an M-phase (P21/c) HfO<sub>2</sub> (010) film with 7 layers of metal ions and vacuum on both sides (pristine surface) was studied in one-shot HSE06 on r²SCAN+rVV10 orbitals and geometries (remark: not checked against measurements; the k-mesh can miss a band edge), where its E<sub>vac</sub> − E<sub>CBM</sub>(bulk) averaged over both faces equals 3.25 eV.

Within HSE06 on r²SCAN+rVV10 geometries, a free-standing (110) film of 6 cation layers cut from tetragonal (P42/nmc) ZrO2 (indexed on a 3.6 × 3.6 × 5.2 Å cell, with 1 NH3 taken up on each face per 26 Å² cell) (remark: not checked against measurements; it may have no barrier to the lower form; sensitive to the arrangement of H; only metastable; the k-mesh can miss a band edge) is found to have an electron affinity (EA) from the bulk conduction band minimum, higher-vacuum-level face of 1.74 eV and an E<sub>ea</sub> relative to the bulk conduction-band edge (face with the lower vacuum energy) of 1.68 eV.